{"formula": "MgIn2Se4", "sg": "I-4", "xc": "HSE06+D3", "calculated min. direct gap [eV]": 2.34, "volumetric mass density [g/cc]": 5.00, "E_compound − E_competing phases [meV/atom]": 14}
{"formula": "triclinic Ge₂TeSeS₂", "sg": "P1", "xc": "HSE06", "calculated min. direct gap [eV]": 2.56}